Computed values

[r2SCAN+rVV10] Cmcm SnSe(010) on I41/amd ThCl4(001): work of separation (WoS) = 0.32 J m-2, shortest interatomic distance across the interface = 3.25 angstrom, interface dipole potential = -0.62 eV
[r2SCAN+rVV10] Cmcm V2B3(010) on C2/m NbSb2(20-1): work of separation (WoS) = 3.03 J m-2, shortest interatomic distance across the interface = 2.52 angstrom, contact potential difference (CPD) = -0.64 eV
[r2SCAN+rVV10] F-43m ZnSe(100) on P-4m2 InGaP2(001) [zincblende (100)], fit 4 (remark: not checked against measurements): VBO (film − the substrate) = -0.04 eV, CBO (film − the substrate) = 0.35 eV
[r2SCAN+rVV10] silicon carbide (101̄0) (4H type) covered by ruthenium aluminide (110) (remark: this method failed its lab check): interfacial cleavage energy = 3.27 J m-2, work of adhesion (lesser of the work of separation and twice the metal surface energy) = 3.27 J m-2, Young's contact angle = 78 °
[r2SCAN+rVV10] titanium ditelluride (0001)/Ga₂AsP(100) [zincblende (110)] junction (remark: this method failed a lab check: work of separation): work of separation (WoS) = 0.25 J m-2
[HSE06 + spin-orbit coupling] GaAs0.25Sb0.75/In0.75Ga0.25As on InP(001): CBO (second layer − the first layer) = -0.734 eV, VBO (first layer − the second layer) = 0.548 eV, theoretical band gap of the first layer = 0.634 eV, theoretical band gap of the second layer = 0.448 eV
[a dielectric-dependent hybrid + spin-orbit coupling] KTaO3/YSc0.5Lu0.5O3 on KTaO3(001): VBO (first layer − the second layer) = -0.280 eV, theoretical band gap of the first layer = 3.775 eV, theoretical band gap of the second layer = 6.729 eV
[r2SCAN+rVV10 with HSE06 band edges] yttrium oxyorthogermanate (201̄)/Ca₃GeO(100): VBO (film − the substrate) = -4.69 eV, CBO (film − the substrate) = 0.56 eV
[r2SCAN+rVV10] chromium(100)/indium monoselenide (0001) (P6₃/mmc) junction: shortest interatomic distance across the interface = 2.49 angstrom, interface dipole potential = -1.36 eV
[r2SCAN+rVV10] scandium vanadate (110)/lanthanum indate (110) junction: work of separation (WoS) = 1.56 J m-2, shortest interatomic distance across the interface = 1.95 angstrom, interface dipole potential = 1.98 eV
[r2SCAN+rVV10] stack of two GeP₂S₆ monolayers: out-of-plane interlayer stiffness = 56.4 GPa/nm, interfacial shear stiffness = 12.5 GPa/nm, interlayer gap measured between outermost atom centers = 3.210 angstrom
[r2SCAN+rVV10] CoPt(100)/tantalum disilicide (101̄0) junction: work of separation (WoS) = 5.06 J m-2, shortest interatomic distance across the interface = 2.45 angstrom, contact potential difference (CPD) = 0.91 eV
[HSE06 + spin-orbit coupling] GaAsSb (Sb content 12.5%)/indium arsenide heterostructure on InP(001): CBO (second layer − the first layer) = -0.352 eV, VBO (first layer − the second layer) = 0.102 eV, theoretical band gap of the first layer = 0.569 eV, theoretical band gap of the second layer = 0.319 eV
[r2SCAN+rVV10 with HSE06 band edges] monolayer PtSTe stacked on monolayer Mo₀.₇₅W₀.₂₅Se₂: CBO (top layer − the bottom layer) = -0.061 eV
[DFT-r2SCAN] RhBi/β-Ga₂O₃(100): γ_int = 0.99 J m-2
[r2SCAN with HSE06 band edges] TiIr/SiGe(110) (remark: this method failed its lab check): Schottky barrier to the conduction band = 0.56 eV, Schottky barrier to the valence band = 0.47 eV
[r2SCAN+rVV10] nickel disilicide (111)/single-layer hafnium disulfide junction: unrelaxed separation energy per unit area = 0.375 J m-2, monolayer–substrate separation = 2.862 angstrom, work function Φ of the contact = 4.641 eV, vacuum level shift on adding the 2D layer = 0.548 eV
[r2SCAN+rVV10] rock salt-structured barium oxide (001) covered by gold(111): equilibrium interfacial distance d0 = 2.92 angstrom
[r2SCAN+rVV10] holmium monosulfide (100)/lanthanum indate (100) junction (remark: this method failed a lab check: work of separation): work of separation (WoS) = 1.83 J m-2
[r2SCAN+rVV10] monolayer antimonene stacked on monolayer zirconium nitride bromide: interlayer binding energy = 11.33 meV/Å², interlayer distance d = 3.696 angstrom, interface dipole energy = 0.12 eV
[r2SCAN+rVV10] beryllium selenide (110)/rhombohedral germanium telluride (112̄0) junction: work of separation (WoS) = 0.22 J m-2, shortest interatomic distance across the interface = 2.66 angstrom, interface dipole potential = 0.25 eV
[r2SCAN+rVV10 with HSE06 band edges] lithium fluoride (100)/germanium(100) (remark: this method missed its lab check): CBO (film − the substrate) = 5.35 eV
[HSE06 + spin-orbit coupling] HgMgS (Hg content 6.25%)/Zn₀.₄₃₇₅Cd₀.₅₆₂₅S₀.₃₇₅Se₀.₆₂₅ heterostructure on ZnSe(001): CBO (second layer − the first layer) = -0.767 eV, VBO (first layer − the second layer) = -1.163 eV, theoretical band gap of the first layer = 3.808 eV, theoretical band gap of the second layer = 1.878 eV
[DFT-r2SCAN] amorphous HfZnO3 on 4H-SiC (remark: a learned potential made the glass): insulator density = 7.639 g/cc, optical dielectric constant of the insulator = 3.989
[r2SCAN+rVV10 with HSE06 band edges] InGaSb₂(100) [zincblende (110)]/mercuric fluoride (110): VBO (film − the substrate) = 2.82 eV, CBO (film − the substrate) = 0.45 eV
[DFT-r2SCAN] dimolybdenum carbide/germanium(001): γ_int = 1.69 J m-2
[r2SCAN+rVV10] olivine-structured magnesium orthosilicate (100) covered by copper(001) (remark: this method failed a lab check: a work of adhesion's change between two substrates): interfacial cleavage energy = 0.95 J m-2, work of adhesion (lesser of the work of separation and twice the metal surface energy) = 0.95 J m-2, Young's contact angle = 122 °
[r2SCAN+rVV10 with HSE06 band edges] zinc oxide (0001)A/tungsten disulfide (0001): VBO (film − the substrate) = -0.12 eV, CBO (film − the substrate) = 0.89 eV
[r2SCAN+rVV10 with HSE06 band edges] Pnma ThSe2(001) on Cmc21 Cs2S3(110): VBO (film − the substrate) = 0.15 eV, CBO (film − the substrate) = -1.21 eV
[DFT-r2SCAN] hafnium silicate covered by crystalline PtV, with 4.5 O/nm² at the interface (remark: a learned potential made the glass): vacuum WF of the gate electrode with the dielectric removed = 5.289 eV, unrelaxed interfacial separation energy per unit area = 2.035 J m-2
[r2SCAN+rVV10] palladium ditelluride (0001)/nickel(II) sulfide (022̄1) junction: work of separation (WoS) = 0.86 J m-2, shortest interatomic distance across the interface = 2.47 angstrom, contact potential difference (CPD) = -0.46 eV
[r2SCAN+rVV10] protactinium nitride (110)/rhombohedral germanium telluride (112̄0) junction: shortest interatomic distance across the interface = 2.07 angstrom, interface dipole potential = -2.12 eV